DFT results

TiCu2Al (P4/mmm) (P4/mmm order with 33% unlike pairs) was studied in DFT-r2SCAN, where its ρ equals 6.183 g/cm^3 and its average nearest-neighbor distance equals 2.569 Å. Within MACE-MPA-0 (machine-learned potential), Fe3Mn2PdNi6 (Pmm2) is found to have a G_VRH of 90.90 GPa, a modulus of elasticity (Hill average) of 228.6 GPa, a ν_H of 0.258, an aggregate compressional wave velocity V_P of 5.678 km/s, an aggregate shear-wave velocity V_S of 3.245 km/s and a Θ_D (elastic) of 471.6 K. Cu2ZnSnSSe3 (P1) was studied in r2SCAN0, where its calculated min. direct gap equals 1.790 eV. When Cu2ZnSn(S0.25Se0.75)4 (alloy, kesterite, I-4) is measured, the optical gap is 1.1 eV (film, solar cell absorber, S/(S+Se) ratio by EDS, external quantum efficiency). Within rVV10, BaBiTe2F (C2/m) (remark: without LO-TO splitting) is found to have an ω_max(Γ) of 252 cm-1.